1. pristine Cu(111), reaction HfCp(NMe2)3 → C11H22HfN3* + H* (by C-H scission; HfCp(NMe2)3 = (cyclopentadienyl)tris(dimethylamido)hafnium) at a full inhibitor layer of octylphosphonic acid (bound by OctPO3H2 → PC8H18O3* + ½ H2; 5.4 per nm²), 1.48 nm² cell, gas at 10 Pa: transition-state theory on r²SCAN+rVV10 (remark: not checked against measurements; a surface atom is drawn up, over an unknown barrier; from a constrained structure, not a true saddle; its electronic state is in doubt; the final products' energy is unknown; with estimated vibrations) log10 of the net rate per site in s⁻¹ at 150 °C, for this reaction in the absence of competing ones -52.6, log10 of the net rate per site in s⁻¹ at 250 °C, for this reaction in the absence of competing ones -43.1, log10 of the net rate per site in s⁻¹ at 350 °C, for this reaction in the absence of competing ones -36.6
2. amorphous Al2O3 surface with an OH density of 7.2 nm⁻², reaction O-H* + AsH3 → O-AsH2* + H2 (with that O pulled off the surface in the product's settled form, so that the unit has no bond to the surface), 1.11 nm² cell, gas at 10 Pa: transition-state theory on optB88-vdW//r²SCAN+rVV10 (remark: r2SCAN+rVV10 missed its lab check on sticking probabilities; a lower path may exist; a product has no bond to the surface, and might desorb; includes a surface proton's move; one patch of a glass that a learned potential made; the slab has a lower form) log10 of the net rate per site in s⁻¹ at 150 °C, for this reaction in the absence of competing ones -15.5, log10 of the net rate per site in s⁻¹ at 250 °C, for this reaction in the absence of competing ones -12.5, log10 of the net rate per site in s⁻¹ at 350 °C, for this reaction in the absence of competing ones -10.5, log10 of the net rate per site in s⁻¹ at 450 °C, for this reaction in the absence of competing ones -8.9
3. amorphous Si3N4, surface groups: 4.3 NH2/nm² + 4.3 NH/nm², reaction N-H* + HfCp(NMe2)3 → N-Hf(C5H5)(NMe2)2* + HNMe2 (HfCp(NMe2)3 = (cyclopentadienyl)tris(dimethylamido)hafnium) at a full inhibitor layer of octylphosphonic acid (bound by OctPO3H2 + NH2* → PC8H18O3* + NH3; 4.3 per nm²), less one molecule per cell,, 1.16 nm² cell, gas at 10 Pa: transition-state theory on ωB97M-V//r²SCAN+rVV10 (remark: not checked against measurements; from a constrained structure, not a true saddle; its edge-sharing tetrahedra may be unusually reactive; one patch of a glass that a learned potential made; the final products' energy is unknown; the reference layer relaxed to a lower form; the slab has a lower form; with estimated vibrations) log10 of the net rate per site in s⁻¹ at 150 °C, for this reaction in the absence of competing ones -66.9, log10 of the net rate per site in s⁻¹ at 250 °C, for this reaction in the absence of competing ones -54.9, log10 of the net rate per site in s⁻¹ at 350 °C, for this reaction in the absence of competing ones -46.8
4. clean TiN(100), reaction Co(CO)3(NO) → O* + C3CoNO3* at a full inhibitor layer of aniline (bound by aniline → C6H6N* + ½ H2; 4.5 per nm²), less one molecule per cell,, 1.78 nm² cell, gas at 10 Pa: transition-state theory on optB88-vdW//r²SCAN+rVV10 (remark: not checked against measurements; from a constrained structure, not a true saddle; the top may be a constrained point on the way into the layer; with estimated vibrations) log10 of the net rate per site in s⁻¹ at 150 °C, for this reaction in the absence of competing ones 3.6, log10 of the net rate per site in s⁻¹ at 250 °C, for this reaction in the absence of competing ones 0.7, log10 of the net rate per site in s⁻¹ at 350 °C, for this reaction in the absence of competing ones -1.9
5. pristine W(110), reaction CH3S* + H2 → MeSH + H* at a full inhibitor layer of methanethiol (bound by MeSH → CH3S* + ½ H2; 8.1 per nm²), 1.48 nm² cell, gas at 10 Pa: transition-state theory on rev-vdW-DF2//r²SCAN+rVV10 (remark: r2SCAN+rVV10 missed its lab check on layers' densities and losses; a higher saddle may lie on the way; the loss may only thin the layer) log10 of the net rate per site in s⁻¹ at 150 °C, for this reaction in the absence of competing ones -12.8, log10 of the net rate per site in s⁻¹ at 250 °C, for this reaction in the absence of competing ones -9.8, log10 of the net rate per site in s⁻¹ at 350 °C, for this reaction in the absence of competing ones -7.7, log10 of the net rate per site in s⁻¹ at 450 °C, for this reaction in the absence of competing ones -6.2
6. bare (010) surface plane of NiSi (Pnma indexing, shortest cell edge along b), reaction C4H9S* → C4H8 + SH* at a full inhibitor layer of butanethiol (bound by BuSH → C4H9S* + H*; 4.4 per nm²), 1.13 nm² cell: transition-state theory on r²SCAN+rVV10 (remark: this method missed its lab check on layers' densities and losses; the loss may only thin the layer; the slab has a lower form; with estimated vibrations) log10 of the net rate per site in s⁻¹ at 150 °C, for this reaction in the absence of competing ones -2.9, log10 of the net rate per site in s⁻¹ at 250 °C, for this reaction in the absence of competing ones 0.2, log10 of the net rate per site in s⁻¹ at 350 °C, for this reaction in the absence of competing ones 2.4, log10 of the net rate per site in s⁻¹ at 450 °C, for this reaction in the absence of competing ones 3.9
7. pristine Mo(110), reaction MoF6 → MoF4* + F* + F* at a full inhibitor layer of butanal (bound by butanal → C4H7O* + ½ H2; 5.9 per nm²), 1.54 nm² cell, gas at 10 Pa: transition-state theory on rev-vdW-DF2//r²SCAN+rVV10 (remark: not checked against measurements; each molecule is taken to wait as the bound ion; from a constrained structure, not a true saddle; the adsorbed precursor is ionized, so this holds only at about one per cell; the inhibitors move aside, over an unknown barrier; the top may be a constrained point on the way into the layer; with estimated vibrations) log10 of the net rate per site in s⁻¹ at 250 °C, for this reaction in the absence of competing ones -7.6, log10 of the net rate per site in s⁻¹ at 400 °C, for this reaction in the absence of competing ones -5.4, log10 of the net rate per site in s⁻¹ at 550 °C, for this reaction in the absence of competing ones -4.2
8. amorphous WO3 with 4.1 OH per nm² (a model of tungsten's native oxide), reaction Ru(chd)(CO)3 → C9H7O3Ru* + H* (by C-H scission; Ru(chd)(CO)3 = tricarbonyl(1,3-cyclohexadiene)ruthenium), 1.46 nm² cell, gas at 10 Pa: transition-state theory on optB88-vdW//r²SCAN+rVV10 (remark: r2SCAN+rVV10 missed its lab check on sticking probabilities; a by-product's leaving isn't counted; a higher saddle may lie on the way; an unconfirmed saddle; an upper limit; one patch of a glass that a learned potential made; other bonds change too; the product can fall back, so it assumes a further step that takes 1 s; the product isn't quite the equation's; with estimated vibrations) log10 of the net rate per site in s⁻¹ at 150 °C, for this reaction in the absence of competing ones -20.5, log10 of the net rate per site in s⁻¹ at 250 °C, for this reaction in the absence of competing ones -19.4, log10 of the net rate per site in s⁻¹ at 350 °C, for this reaction in the absence of competing ones -18.7, log10 of the net rate per site in s⁻¹ at 450 °C, for this reaction in the absence of competing ones -18.2